| formula | case | method | remark | grafting density giving the lowest per-molecule energy (of 3.63, 4.15 and 4.84) [molecules/nm²] |
|---|---|---|---|---|
| bare Al(111) substrate | ordered monolayer of the phosphonic acid C7H9O3P (R-PO(OH)2 → RPO3H* + ½ H2, R = benzyl) | r2SCAN+rVV10 on rev-vdW-DF2 geometries | this kind of calculation missed its lab check | 3.63 |